loss of one I atom from adsorbed SiHI to the surface, forming SiH* and I*, on Si-terminated Mo₃Si(110) / harmonic transition-state theory on optB88-vdW//rev-vdW-DF2 (remark: the same calculation in rev-vdW-DF2 missed its lab check on barriers) / log10 of the forward rate constant in s⁻¹ (200 °C): 12.0 / log10 of the forward rate constant in s⁻¹ (300 °C): 12.1 / log10 of the forward rate constant in s⁻¹ (400 °C): 12.2 / log10 of the backward rate constant in s⁻¹ (300 °C, per site at unit coverages): 10.7
step NH* + O* → OH* + N* on the (111) facet of Ir / harmonic transition-state theory on r²SCAN+rVV10//rev-vdW-DF2 (remark: the same calculation in rev-vdW-DF2 missed its lab check on barriers) / log10 of the forward rate constant in s⁻¹ (200 °C, per site at unit coverages): -2.9 / log10 of the forward rate constant in s⁻¹ (300 °C, per site at unit coverages): -0.1 / log10 of the forward rate constant in s⁻¹ (400 °C, per site at unit coverages): 1.9 / log10 of the backward rate constant in s⁻¹ (300 °C, per site at unit coverages): 3.2